Computed values

Zn<sub>3</sub>S<sub>2</sub>Te in P3m1, no. 156 | DFT-r2SCAN | lattice constant a: 3.987 Å | lattice constant c: 9.773 Å
AlMoSr<sub>2</sub>O<sub>6</sub> in Fm-3m, no. 225 | OFR2 | density of states within about 0.4 eV of the Fermi level: 0.310 states/eV per atom | spin polarisation near the Fermi level: 76.92 % | largest spin moment on one atom: 0.827 μB
PdNi3GeSi3 in Pm, neutral Ge vacancy, 32-atom cell, from the pure elements | DFT-PBEsol | formation energy: 1.5 eV
Sn<sub>2</sub>Ba<sub>3</sub> in P4<sub>3</sub>2<sub>1</sub>2, no. 96, (100)-oriented surface, t<sub>film</sub> = 6.5 Å | vdW-DF3-opt1 | work function: 2.5 eV
Zn<sub>4</sub>RhIrSi<sub>2</sub> in P-6m2, no. 187, (11-20)-oriented surface, t<sub>film</sub> = 4.0 Å | DFT-PBEsol | surface energy: 1.7 J/m²
GaAgMgBa in R3m, no. 160, (11-20)-oriented surface, t<sub>film</sub> = 7.0 Å | DFT-HSE06 | work function: 3.5 eV
LiCsTeCl<sub>6</sub> in P312, no. 149, neutral V<sub>Cl</sub>, 27 atoms/cell | LAK | net spin moment of the cell: 1 μB | largest spin moment on one atom: 0.407 μB
Al<sub>2</sub>Pt<sub>4</sub>ScY in P-6m2, no. 187, neutral Al<sub>Y</sub>, 32 atoms/cell | DFT-r2SCAN | mean outward shift of the defect site's first shell of neighbours: -0.065 Å | largest shift of a host atom: 0.178 Å
GaPdSc in Pnma, no. 62 | DFT-HSE06 | calculated band gap: 0.0 eV
Ga<sub>2</sub>TiZr<sub>2</sub> in C2/m, no. 12, Sc<sub>Ti</sub>, substituted fraction x = 1/7 | DFT-HSE06 | substitution energy: 0.0 eV
CuCsS in Cmcm, no. 63, P<sub>S</sub>, substituted fraction x = 1/12 | SOGGA | net spin moment of the cell: 0.999 μB | largest spin moment on one atom: 0.227 μB
ZnCu<sub>2</sub>AsS<sub>4</sub> in I-42m, no. 121, Cl<sub>S</sub>, substituted fraction x = 1/16 | DFT (LDA) | density of states within about 0.4 eV of the Fermi level: 0.297 states/eV per atom
SnVS<sub>4</sub> in C2/m, no. 12, sheet, number of layers: 1 | rVV10 | density of states within about 0.2 eV of the Fermi level: 0.375 states/eV per atom | spin polarisation near the Fermi level: 67.08 % | largest spin moment on one atom: 0.730 μB
HgCdBeS<sub>3</sub> in P3m1, no. 156, (11-20)-oriented surface, t<sub>film</sub> = 7.8 Å | DFT-HSE06 | electron affinity: 3.9 eV
4Hb-TaS2 in P63/mmc, Li substituting for Ta (site 2 of 2), 1 in 12 | HSE06+D3(BJ) | density of states within about 0.4 eV of the Fermi level: 0.325 states/eV per atom
Ni<sub>2</sub>Cu<sub>3</sub>Ag<sub>4</sub> in C2/m, no. 12 | DFT-r2SCAN | volume: 14 Å³ per atom